Calculated properties

formula & space group & system & theory & remark & result \\
\hline
rutile TiO2 & P42/mnm & Ag on Ti's site, net spin 1 μB at charge 0 and 0 μB at charge -1, in a metastable form at charge 0 & DD-r2SCAN & the spin is unsure; depends on the cell's size; the host also self-traps holes; such barriers missed their lab check, and real ones can be far lower & Marcus barrier for hole capture in charge state -1 0.00 eV \\
quartz (SiO$_2$) & P3$_2$21 & Cu$_{Si}$ defect, total spin moment of 2 μB in the -1 charge state and 1 μB in the -2 charge state & HSE06 & such barriers missed their lab check, and real ones can be far lower & Marcus barrier height for electron trapping at the defect with charge -1 1.38 eV \\
diamond cubic Si & Fd-3m & Pd on Si's site next to interstitial H, net spin 0 μB at charge +1 and 1 μB at charge 0 & DD-r2SCAN & the carrier changes its orbital on the way; such barriers missed their lab check, and real ones can be far lower & Marcus barrier height for electron trapping at the defect with charge +1 0.77 eV \\
monoclinic HfO$_2$ & - & Sr$_{Hf}$ defect, total spin moment of 1 μB in the -1 charge state and 0 μB in the -2 charge state & DD-r2SCAN & one charge is never the lowest (negative U); from an extrapolated curve; such barriers missed their lab check, and real ones can be far lower & Marcus barrier height for electron trapping at the defect with charge -1 1.98 eV \\
zincite (ZnO) & - & Pd$_{Zn}$ defect, total spin moment of 2 μB in the +2 charge state and 3 μB in the +1 charge state & DD-r2SCAN & a lower electronic state was found; one vibration describes it poorly; from an extrapolated curve; such barriers missed their lab check, and real ones can be far lower & Marcus barrier height for electron trapping at the defect with charge +2 0.33 eV; Marcus barrier for hole capture in charge state +1 0.26 eV \\
wurtzite GaN & P63mc & Si on Ga's site next to a vacancy of N, net spin 1 μB at charge +3 and 0 μB at charge +2, in a metastable form at charge +2 & DD-r2SCAN & one charge is never the lowest (negative U); the pair isn't bound at some charges; such barriers missed their lab check, and real ones can be far lower & Marcus barrier height for electron trapping at the defect with charge +3 1.04 eV; classical hole capture barrier at charge +2 from the configuration coordinate diagram 0.02 eV; Marcus barrier for hole capture in charge state +2 0.02 eV \\
zinc blende Si$_{0.5}$Ge$_{0.5}$ & - & V$_{Si}$ defect, chemically ordered alloy, total spin moment of 1 μ_B in the +1 charge state and 0 μ_B in the 0 charge state & HISS & the spin is unsure; a lower electronic state was found; the carrier changes its orbital on the way; such barriers missed their lab check, and real ones can be far lower & Marcus barrier height for electron trapping at the defect with charge +1 0.19 eV; Marcus barrier for hole capture in charge state 0 0.00 eV \\
beta-Si3N4 & P63/m & interstitial Ti, net spin 2 μB at charge 0 and 1 μB at charge -1, in a metastable form at charge 0 & HISS & one charge is never the lowest (negative U); the carrier changes its orbital on the way; such barriers missed their lab check, and real ones can be far lower & Marcus barrier height for electron trapping at the defect with charge 0 0.46 eV \\
4H-SiC & P63mc & Cl on C's site, on the hexagonal site of C, net spin 1 μB at charge +2 and 0 μB at charge +1 & HSE06 & the spin is unsure; other motions may carry the capture; such barriers missed their lab check, and real ones can be far lower & Marcus barrier height for electron trapping at the defect with charge +2 0.21 eV \\
monoclinic ZrO$_2$ & - & Cr$_{Zr}$ defect, total spin moment of 3 μB in the -1 charge state and 4 μB in the -2 charge state & HSE06 & one vibration describes it poorly; the host also self-traps holes; such barriers missed their lab check, and real ones can be far lower & Marcus barrier for hole capture in charge state -2 1.09 eV \\
diamond-cubic Ge & Fd$\bar{3}$m & Au$_{Ge}$ defect, total spin moment of 1 μB in the 0 charge state and 0 μB in the -1 charge state & HISS & the spin is unsure; such barriers missed their lab check, and real ones can be far lower & Marcus barrier height for electron trapping at the defect with charge 0 1.20 eV \\
monoclinic Ga$_2$O$_3$ & - & Te$_{O}$ defect, O site with 4 Ga ligands, mean bond length 2.01 Å, net spin moment 0 μB when the charge is +6 and 1 μB when it is +5, metastable geometry at charge +5 & HISS & it has rearranged away from the named sites; the same atoms are lower as another defect; one charge is never the lowest (negative U); an unsure charge correction; one vibration describes it poorly; the host also self-traps holes; from an extrapolated curve; such barriers missed their lab check, and real ones can be far lower & Marcus barrier for hole capture in charge state +5 0.03 eV \\
InGaZnO$_4$ & P2/m & Rh$_{Ga}$ defect, cation-ordered structure, total magnetic moment 2 μB for q = 0 and 1 μB for q = -1 & r2SCAN & one charge would lose its carrier to a band; from an extrapolated curve; such barriers missed their lab check, and real ones can be far lower & Marcus barrier height for electron trapping at the defect with charge 0 0.41 eV; classical hole capture barrier at charge -1 from the configuration coordinate diagram 0.53 eV; Marcus barrier for hole capture in charge state -1 0.46 eV \\
hexagonal La$_2$O$_3$ & P$\bar{3}$m1 & V$_{La}$ defect, total spin moment of 1 μB in the -2 charge state and 0 μB in the -3 charge state & DD-r2SCAN & one charge is never the lowest (negative U); from an extrapolated curve; such barriers missed their lab check, and real ones can be far lower & Marcus barrier height for electron trapping at the defect with charge -2 2.00 eV \\
alpha-Al2O3 & R-3c & S on O's site, net spin 1 μB at charge +3 and 0 μB at charge +2, in a metastable form at charge +2 & HSE06 & it has rearranged away from the named sites; one charge is never the lowest (negative U); one vibration describes it poorly; such barriers missed their lab check, and real ones can be far lower & Marcus barrier height for electron trapping at the defect with charge +3 1.71 eV; classical hole capture barrier at charge +2 from the configuration coordinate diagram 0.00 eV; Marcus barrier for hole capture in charge state +2 0.02 eV \\
zinc blende GaAs & F$\bar{4}$3m & Cr$_{Ga}$ defect, total spin moment of 2 μB in the +1 charge state and 3 μB in the 0 charge state & DD-r2SCAN & may be a broken-symmetry spin state; such barriers missed their lab check, and real ones can be far lower & Marcus barrier height for electron trapping at the defect with charge +1 2.02 eV; classical hole capture barrier at charge 0 from the configuration coordinate diagram 0.00 eV; Marcus barrier for hole capture in charge state 0 0.00 eV \\